Computed values

compound; space group; system; theory; remark; result
Sr2FeNiO6; Fm-3m; neutral Fe_Ni center, 40-atom supercell; HSE06; doubtful; net spin moment of the cell 20 μB
Ti2NSb; P63/mmc; (10-10) surface plane, 13.9-Å-thick slab; r2SCAN+SOC; -; density of states within about 0.2 eV of the Fermi level 0.693 states/eV per atom
Ti2PtAl3; P63/mmc; (10-10) surface plane, 8.9-Å-thick slab; HSE06; doubtful: it includes the strain energy of another functional's geometry; surface energy 1.7 J/m2
BaTaNO2; Imma; -; HSE06; -; "onset of strong absorption (10 per μm) 2.833 eV; reflectance at 589 nm 19.37 %; refractive index at 589 nm 2.546; extinction coefficient at 589 nm 0.239; refractive index at 193 nm 2.239; extinction coefficient at 193 nm 0.932"